Q: What does r2SCAN+rVV10 give for C10H10Br4I2N2O2U in P-1?
A: The ⟨q_Bader⟩(N) is -1.35 e, the ⟨q_Bader⟩(H) is 0.21 e, the ⟨q_Bader⟩(U) is 2.78 e, the ⟨q_Bader⟩(C) is 0.17 e, the ⟨q_Bader⟩(O) is -0.93 e and the ⟨q_Bader⟩(I) is 0.23 e.

Q: What does r2SCAN meta-GGA give for Zr3Mn in Immm?
A: The ⟨q_Bader⟩(Zr) is 0.32 e and the ⟨q_Bader⟩(Mn) is -0.97 e.